Simulation summary

| crystal | space group | method | result |
|---|---|---|---|
| Hf2ZrTiIr8Zn4 | Imm2 | r2SCAN | average distance between Zr and its 8 nearest neighbours 2.755 Å |
| HfZrMnSi₂ | C2/m, No. 12 | r2SCAN | average distance between Zr and its 8 nearest neighbours 2.887 Å |
| β-zirconium molybdate | - | HSE06 | average distance between Zr and its 8 nearest neighbours 2.203 Å |
| ZrTaPtGe₂ | Cm, No. 8 | r2SCAN | average distance between Zr and its 8 nearest neighbours 2.871 Å; average distance between Ta and its 8 nearest neighbours 2.872 Å |
| ZrTiI₅Br | Cm, No. 8 | r2SCAN+D3(BJ) | average distance between Zr and its 8 nearest neighbours 2.941 Å; average distance between Ti and its 8 nearest neighbours 2.908 Å |
| HfZrSe₆ | P1̄, No. 2 | HSE06+D3 | average distance between Zr and its 8 nearest neighbours 2.766 Å |